Calculated properties

SiO2 in the amorphous state, reaction Si-O + HCl → Si-Cl + H-O of one molecule with one Si-O bond, in the activated complex for reaction at Si in 4-fold O coordination, cleaving a typical 1.61 Å bond to O that links 2 Si at an angle of 158° by r2SCAN+rVV10 (remark: a learned potential made the glass) => net atomic charge on the attacked Si (Bader) 3.19 e, q_Bader(leaving O) -1.50 e, Bader charge of the molecule-derived Cl -0.73 e, transferred-H Bader charge 0.66 e
a-GaZnO (Ga:Zn = 1:1), Ga atom (neighbours O at 1.81, 1.83, 1.86 and 1.98 Å; nearest metal Zn at 2.98 Å; 2.7 Å from the defect) at interstitial H (charge +1; as a hydroxyl; nearest metals Zn at 2.4 Å, Zn at 2.4 Å, Zn at 2.5 Å, Ga at 2.6 Å and Ga at 2.7 Å) by LAK on r2SCAN geometries (remark: such values missed their lab check; a learned potential made the glass; includes a lasting rearrangement of the glass) => ⁷¹Ga quadrupole coupling constant (C_Q) 25.2 MHz, asymmetry ηQ of the quadrupole coupling tensor 0.74
freestanding HfO2 membrane with (001) faces and 12 cation layers, derived from the polar oIII polymorph (Pca2_1), polar axis [001], coverage of 2 H2O per 26 Å² on each face, with 1 H⁺ per 26 Å² shifted from the positive face to the negative face by one-shot HSE06 on r2SCAN+rVV10 orbitals and geometries (remark: not checked against measurements; rough, as the bare film leaves this phase) => energy change per cell on H2O uptake, relative to the bare film (negative if favourable) -5.122 eV
single gas-phase pair of neutral Mn and Cu atoms, lowest state found, a positive value means Cu is the positive end of the dipole by scalar-relativistic r2SCAN => dipole moment at a separation of 1.2 Å -0.52 D, dipole moment at a separation of 1.3 Å -0.82 D, dipole moment at a separation of 1.4 Å -0.37 D, dipole moment at a separation of 1.5 Å -0.46 D, dipole moment at a separation of 1.6 Å -0.56 D, dipole moment at a separation of 1.8 Å -0.76 D
clean Ru(0001) surface, reaction HfCp(NMe2)3 → Hf(C5H5)(NMe2)2* + NMe2* (HfCp(NMe2)3 = (cyclopentadienyl)tris(dimethylamido)hafnium) at a full inhibitor layer of acetylacetone (enol) (bound by Hacac → C5H7O2* + ½ H2; 2.5 per nm²), less one molecule per cell,, 1.57 nm² of surface per supercell by rev-vdW-DF2//r2SCAN+rVV10 (remark: not checked against measurements; from a constrained structure, not a true saddle) => ΔE‡ relative to the separated reactants 0.76 eV, ΔE‡ (from the adsorbed state) 1.70 eV, inhibitor-induced shift in transition-state energy (inhibited minus uninhibited surface, each at its best site) 2.54 eV
gaseous IrCp(N2)⁻, doublet, anion of: (cyclopentadienyl)(dinitrogen)iridium by ωB97X-D3(BJ) => E_ZPE 2.459 eV
clean RuAl(110), O atom (bonded to H and C, and to Al of the surface; donating an H bond to O) of intact adsorbed acetylacetone (enol), 1.00 nm⁻² coverage by r2SCAN on r2SCAN+rVV10 geometries => Bader effective charge of oxygen in the ground state -1.31 e, Bader charge on core-ionised O, counting the hole's positive charge -0.85 e, Bader electrons gained by the adsorbate upon core-hole creation (overestimates the charge transfer) 0.59
Si0.5Ge0.5(100)-(2×1):Cl with one Cl per dimer atom, surface Si atom (bonded to Cl, 2 Si and Ge; 2.1 Å below the surface's top heavy atom) by r2SCAN ΔSCF on r2SCAN+rVV10 geometries (remark: one random arrangement of the alloy) => vacuum-referenced Si 2p3/2 core-level binding energy calibrated against one experimental peak 106.07 eV, XPS chemical shift of Si 2p3/2 from the substrate component 0.76 eV, Si 2p3/2 core-level shift excluding final-state screening, relative to the same line of the substrate 0.51 eV, final-state term of ΔEB(Si 2p3/2) relative to the substrate peak 0.25 eV
a-InGaZnO4 with 6.9 OH/nm², etch step *In + *OH + HF(g) + H2O(g) → *In-F + H2O(g) + H2O(g) (HF turning OH into H2O, with H2O as the proton's relay, with its F going to In), periodic surface cell, 1.16 nm² in area by RPBE//r2SCAN+rVV10 (remark: not checked against measurements; one patch of a glass that a learned potential made; the surface is metastable, as it has a lower form) => total adsorption energy of both molecules before reaction, negative if bound -1.14 eV, energy of reaction between the separated reactants and the separated products -0.62 eV, ΔE_rxn (separated reactants → adsorbed products, before desorption) -1.13 eV, total desorption energy of both gaseous products 0.52 eV
Mo(H2O)N* dissociation to MoN* + H2O* on β-Mo2N(001) (Mo/N termination) by rev-vdW-DF2 (remark: this method missed its lab check) => forward activation barrier from the adsorbed reactant 0.58 eV
Ga2O3 in the amorphous state, O atom (bonded to 3 Ga; 2.65 Å from the defect) at interstitial H (charge -1; as H on metal; nearest metals Ga at 1.6 Å, Ga at 2.0 Å, Ga at 2.7 Å, Ga at 2.8 Å and Ga at 3.2 Å) by LAK on r2SCAN geometries (remark: such values missed their lab check; a learned potential made the glass; usually not the lowest form at this charge) => electric quadrupole coupling constant C_Q of the O-17 nucleus 5.14 MHz
single W adatom on one pseudomorphic layer of Zn grown on Cu(100) by r2SCAN+rVV10 (remark: the adatom is metastable, as it's lower once it enters or rearranges the surface; functionals disagree on its spin; the added element's arrangement is assumed) => ΔE for adatom–surface atom exchange -2.545 eV
near-interface V_As at the cation-terminated In0.5Ga0.5As(001)/Al2O3 interface, in In0.5Ga0.5As, 4.8 Å from Al2O3/In0.5Ga0.5As interface 2, lower cation-terminated In0.5Ga0.5As(001) face, site coordinated by 2 Ga and 2 In by TASK (remark: one site in one model; one charge is only metastable; the same calculation in HSE06 missed its lab check) => Et − Ev (+3/+2), In0.5Ga0.5As -0.21 eV, Et − Ev (+3/+1), In0.5Ga0.5As -0.54 eV, Et − Ev (+2/+1), In0.5Ga0.5As -0.87 eV
a shorted capacitor of polar (Pca21) HfO2 (111) between Al(111) electrodes, 6 cation planes thick, fcc Al strained to fit the film, abrupt single-domain model, polarization counted from cubic fluorite by LDA on r2SCAN+rVV10 geometries (remark: the same calculation in r2SCAN+rVV10 missed its lab check; includes any change in the interface's bonding) => electron barrier change ΔΦn upon polarization switching (away from the electrode minus toward it) -0.17 eV
the gas-phase reaction GeH3F → GeH2 + HF by ωB97M-V//PBE0-D3(BJ) (remark: not checked against measurements) => reaction enthalpy at 298 K 194.2 kJ mol⁻¹, G(products) − G(reactants) at 298 K and 1 bar 152 kJ mol⁻¹, G(products) − G(reactants) at 500 K and 1 bar 123 kJ mol⁻¹, G(products) − G(reactants) at 700 K and 1 bar 94 kJ mol⁻¹
interstitial O2 molecule in a-InGaZnO of composition In:Ga:Zn = 1:2:1, cavity-adjacent position occupied in the 0 charge state by spin-triplet O2, with a 2.46 Å Zn–O bond and the second O uncoordinated by metal by HSE06 (relaxed in HSE06) (remark: a learned potential made the glass; not checked against measurements, and a related check on crystals missed; one site in one model) => transition level (0/−2) below Ec 0.61 eV, acceptor level (0/−1) below Ec 0.59 eV, double acceptor level (−1/−2) below Ec 0.63 eV
adsorbed molybdenum atom on the (321) facet of bcc molybdenum, ideal bulk-truncated surface by RPBE + transition-state theory with r2SCAN vibrations (remark: the same calculation in r2SCAN missed its lab check) => log10 D of the defect itself, not weighted by its concentration, in cm²/s at 300 °C along [-111] -7.9, decimal logarithm of the thickness-weighted surface mass diffusivity δD in cm³/s at 100 °C, [-111] direction -25.8, decimal logarithm of the thickness-weighted surface mass diffusivity δD in cm³/s at 300 °C, [-111] direction -20.1, decimal logarithm of the thickness-weighted surface mass diffusivity δD in cm³/s at 400 °C, [-111] direction -18.6
F atom transfer from adsorbed SiClF2 to the Si-terminated CoSi2(111) surface, leaving SiClF* by optB88-vdW//rev-vdW-DF2 (remark: the same calculation in rev-vdW-DF2 missed its lab check) => forward activation barrier from the adsorbed reactant 0.62 eV
wurtzite GaN with Sr on 25% of the cation sites and Zr on 25% of the cation sites, stress-free, one quasi-random Ga24Sr12Zr12N48 cell by PBEsol (remark: the same calculation in HSE06 missed its lab check) => calculated VBM–CBM gap (counting any defect levels) 1.18 eV
SiH2 adsorbed on Si-terminated tetragonal WSi2(112) by optB88-vdW//rev-vdW-DF2 (remark: the same calculation in rev-vdW-DF2 missed its lab check) => formation energy ΔEf with respect to gaseous SiH4 and H2 -0.60 eV
vacancy-compensated HfO2:Al (space group P42/nmc, 12.5 at.% Al on a cation basis, 3.12% of O sites empty, dopants successively filling neighboring cation planes ⊥ b of the polar phase), no external stress, supercell composition Hf28Al4O62 by r2SCAN (remark: the same calculation in r2SCAN+rVV10 missed its lab check; the tetragonal cell is distorted, and is tetragonal only on average) => tr(ε^S)/3 (static, relative) 32.4, lowest principal low-frequency permittivity at constant strain, electronic plus ionic 23.4, intermediate principal clamped static permittivity ε^S 34.3, largest principal static dielectric constant at fixed strain 39.5
diamond cubic Si in Fd-3m, As on Si's site next to interstitial N, charge +1, spin 1/2, about C1 symmetry, nucleus: Si with 4 Si at 2.33 to 2.36 Å, 3.72 Å from the atom with the most spin, the higher in isotropic coupling's size of 2 such by HSE06 (remark: this charge is never the stable one; the isotropic part lacks core polarization) => ²⁹Si principal hyperfine coupling constant (smallest in magnitude) -21.5 MHz, intermediate-magnitude principal value of the ²⁹Si hyperfine tensor -22.3 MHz, ²⁹Si principal hyperfine coupling constant of largest magnitude -32.5 MHz
regular Al-O bonding site near the all-amorphous interface of Al2O3 on InGa3Zn2O8, 0.1 Å into the amorphous InGa3Zn2O8 from interface 1, total charge 0, reaction: among the atoms of Al-O + H2, a step that breaks In-O and H-H and forms In-H, Zn-O and O-H by r2SCAN (remark: one path at one site in one model; a more direct path may be much lower; not checked against measurements) => Ea,fwd 0.95 eV, reverse reaction barrier 0.03 eV
gaseous Ga(EtCp)Me, name: (ethylcyclopentadienyl)(methyl)gallium by B2GP-PLYP-D3(BJ)//ωB97X-D3(BJ) (remark: not checked against measurements) => first vertical ionization energy 6.62 eV, adiabatic ionisation energy 5.18 eV, E(neutral) − E(anion) with both at the neutral equilibrium geometry 0.77 eV, AEA (anion rearranges) 1.64 eV, anion VDE (rearranged anion structure) 2.30 eV